First-principles data

Task: estimate the PBE result for a two-dimensional (2D) nanosheet of WSSe (R3m) (2L).
Answer: hole mass (harmonic mean over directions) 0.917 m_e

Task: estimate the LDA result for AlGe<sub>2</sub>TaO<sub>8</sub> (I-4m2) (remark: doubtful).
Answer: hole mass (harmonic mean over directions) 2.075 m_e

Q: What does PBEsol give for ordered Sc<sub>0.5</sub>In<sub>0.5</sub>N (P3m1) (remark: doubtful)?
A: The hole mass (harmonic mean over directions) is 0.575 m_e.

Q: What does revPBE give for Be<sub>2</sub>Zn<sub>3</sub>Se<sub>2</sub>Te<sub>3</sub> (Cm)?
A: The hole mass (harmonic mean over directions) is 0.288 m_e.

Task: estimate the PBE result for Na3SbSeS3 (R3m).
Answer: hole mass (harmonic mean over directions) 0.970 m_e, highest zone-centre vibration of the computed cell 360.8 cm⁻¹ and energy of mixing from Na3SbS4 and Na3SbSe4 in the I-43m structure -0.544 meV/atom

Q: What does vdW-DF-cx give for a two-dimensional (2D) nanosheet of Sc<sub>2</sub>Te<sub>3</sub> (R-3m) (2L)?
A: The hole mass (harmonic mean over directions) is 0.163 m_e.

Q: What does PBE give for In<sub>4</sub>AlP<sub>3</sub>As<sub>2</sub> (R3m)?
A: The hole mass (harmonic mean over directions) is 0.143 m_e.

Task: estimate the GLLB-SC result for a sheet of W2MoS3Se3 (Cm) (1 layer).
Answer: hole mass (harmonic mean over directions) 0.494 m_e